r²SCAN+rVV10 run on film of BiI3(0001) on BaF2(111) finished: work of separation W_sep = 0.27 J/m², shortest interatomic distance across the interface = 3.54 angstrom, interface dipole = -0.13 eV
r²SCAN with HSE06 band edges run on In3Ca/a-Al2O3 stack (remark: a learned potential made the glass; doubtful) finished: EF − Ev at the interface = 4.922 eV
r²SCAN+rVV10 run on film of ZrSi2(001) on Bi4Se3(0001) finished: work of separation W_sep = 0.69 J/m², shortest interatomic distance across the interface = 2.82 angstrom, V_CPD = 0.01 eV
r²SCAN+rVV10 run on film of tetragonal ZrO2(100) on InGaSb2(100) [zincblende (110)] finished: work of separation W_sep = 0.89 J/m², shortest interatomic distance across the interface = 1.83 angstrom, interface dipole = -1.43 eV
r2SCAN run on Ca5Au2 contact on Si(100) finished: interface energy = -0.05 J/m²
r2SCAN run on largely disordered LuMo/a-HfO2 stack (remark: a learned potential made the glass; this method failed its lab check) finished: effective work function (EWF) = 3.488 eV
r²SCAN+rVV10 run on monolayer SnS2 on graphite finished: unrelaxed work of separation W_sep = 0.296 J/m², monolayer–substrate separation = 3.395 angstrom, work function Φ of the contact = 4.414 eV, vacuum level change (sheet-covered minus bare surface) = 0.783 eV
r2SCAN run on interstitial Fe at the SiO2/4H-SiC(0001) interface, 1.74·10¹⁴ at./cm² (remark: energies inside the insulator are largely the cost of charging the slab; an idealized interface; this method failed its lab check) finished: ΔE of the interstitial in bulk 4H-SiC, referenced to the main interface site = 2.28 eV, energy at an interstitial site in the interface with respect to the main interfacial site = 0.00 eV, relative energy of an interstitial in the bulk of SiO2 (main interface site as zero) = 1.27 eV
r2SCAN run on PdSn4 on ZnTe(001) finished: interface energy = 0.55 J/m²
r²SCAN+rVV10 with HSE06 band edges run on 2D heterostructure WSeTe/WSe2 finished: CBO (WSeTe relative to WSe2) = 0.312 eV
HSE06+SOC run on InGaSb (In fraction 0.125)/AlGaSb (Al fraction 0.5625) heterojunction on Al0.5625Ga0.4375Sb(110) finished: CBO (Al0.5625Ga0.4375Sb relative to In0.125Ga0.875Sb) = 0.502 eV, VBO (In0.125Ga0.875Sb relative to Al0.5625Ga0.4375Sb) = 0.294 eV, computed band gap of In0.125Ga0.875Sb = 0.440 eV, computed band gap of Al0.5625Ga0.4375Sb = 1.235 eV
r²SCAN+rVV10 run on Fm-3m VN(100) on C2/c Nb2O5(100) finished: shortest interatomic distance across the interface = 1.98 angstrom, interface dipole = -1.19 eV
r2SCAN run on crystalline Ta3HfN4/a-HfSiO4 stack, with 2 O/nm² at the interface (remark: a learned potential made the glass; this method failed its lab check) finished: effective work function (EWF) = 5.541 eV
r2SCAN run on RuGa on H-terminated diamond(001) finished: interface energy = 1.23 J/m²
r²SCAN+rVV10 run on film of BaSnF6(01-12) on ZnO2H2(001) finished: work of separation W_sep = 0.71 J/m², shortest interatomic distance across the interface = 1.89 angstrom, interface dipole = -0.17 eV
HSE06 run on P in place of Si at the interface of CaF2 on Si(111), 1.95×10¹⁴ per cm² (remark: an idealized interface; this method failed its lab check) finished: segregation energy from bulk Si = -0.31 eV